Computed values

Crystal & Symmetry & Case & Method & Remark & Result \\
\hline
sodium chloride & R3m & +3% (112̄0) biaxial strain, out-of-plane dimension fixed & r2SCAN & - & energy relative to the unstrained cell 5.099 meV/atom; mean in-plane stress, positive in tension 1.048 GPa \\
Li14Mn2O9 & P-3 & +2% biaxial strain in the (0001) plane & rigid-ion Morse (force field) & - & energy relative to the unstrained cell 3.368 meV/atom; mean in-plane stress, positive in tension 2.741 GPa \\
Fe3CoSi4 & R3 & +1.2% biaxial strain in the (0001) plane & MACE-MPA-0 (machine-learned potential) & - & energy relative to the unstrained cell 3.867 meV/atom; mean in-plane stress, positive in tension 4.718 GPa \\
PdMn₃Ti₄ & P4/mmm & uniaxial strain ∥ [110]: -0.8% & SevenNet-l3i5 (machine-learned potential) & - & energy relative to the unstrained cell 0.422 meV/atom; uniaxial stress, positive in tension -1.209 GPa \\
Cd₅OTe₄ & I4̄m2 & uniaxial strain ∥ [001]: -3.6% & SevenNet-0+D3(BJ) (machine-learned potential) & doubtful: it relaxed to a cell whose proportions differ from the given one's by over 8% & energy relative to the unstrained cell 1.868 meV/atom; uniaxial stress, positive in tension -0.492 GPa \\
calcium hydride & Fm3̄m & (001) in-plane biaxial strain of +1% & PBEsol & - & energy relative to the unstrained cell 0.685 meV/atom; mean in-plane stress, positive in tension 1.040 GPa \\
Al₃TiHf₄ & Fmmm & (001) in-plane biaxial strain of +3% & CHGNet 0.3.0 (machine-learned potential) & - & energy relative to the unstrained cell 11.02 meV/atom; mean in-plane stress, positive in tension 3.028 GPa \\
Cu₂BaP₂ & P4/nmm & (001) in-plane biaxial strain of -1.5% & r2SCAN & doubtful & energy relative to the unstrained cell 3.820 meV/atom \\
Al₂MoTi₃ & P3̄m1 & +1.5% [0001] uniaxial strain, lateral dimensions fixed & r2SCAN & - & energy relative to the unstrained cell 2.660 meV/atom; uniaxial stress, positive in tension 4.028 GPa \\
CdZrN2 & I41/amd & +1% uniaxial strain along [001] & PET-OMAD-S (machine-learned potential) & - & energy relative to the unstrained cell 0.445 meV/atom; uniaxial stress, positive in tension 1.177 GPa \\
Pd₂CeCaAs₂ & Pmma & -2.4% [001] uniaxial strain, lateral dimensions fixed & PET-OMat-S (machine-learned potential) & - & energy relative to the unstrained cell 6.435 meV/atom; uniaxial stress, positive in tension -4.159 GPa \\
Ni₃PtFe₃Mn & Imm2 & (001) in-plane biaxial strain of -1% & PET-OMat-S (machine-learned potential) & - & energy relative to the unstrained cell 1.259 meV/atom; mean in-plane stress, positive in tension -1.678 GPa \\